Computed values

r2SCAN on r2SCAN+rVV10 geometries run on hydroxylated monoclinic HfO2(-111), with 2.3 terminal OH and 2.3 bridging OH per nm², surface Hf atom (bonded to 6 O, and to Cl of the adsorbate; 1.6 Å below the adsorbate-free surface's top heavy atom; one of 3 alike) beside intact adsorbed ZrCl4, coverage 0.76 per nm² (remark: at best metastable, as a reacted form is lower; a bond of the surface opens) finished: Hf Bader charge (ground state) = 2.63 e, Bader charge on core-ionised Hf, counting the hole's positive charge = 2.75 e, spread of initial-state Hf 4f7/2 binding-energy shifts over like sites (maximum minus minimum) = 0.31 eV